According to strained cells' stresses (r2SCAN), Ag2BeGeSe4 (I-4) has a longitudinal modulus CL as entered in AMSET of 84 GPa. According to strained cells' stresses (r2SCAN+rVV10), Al2Te2Se (Cc) has a longitudinal modulus CL as entered in AMSET of 55 GPa. At the strained cells' stresses (r2SCAN+rVV10) level, SnSe5 (C2/m) shows a longitudinal modulus CL as entered in AMSET of 57 GPa. According to strained cells' stresses (r2SCAN+rVV10), BiScS3 (#161) has a longitudinal modulus CL as entered in AMSET of 105 GPa.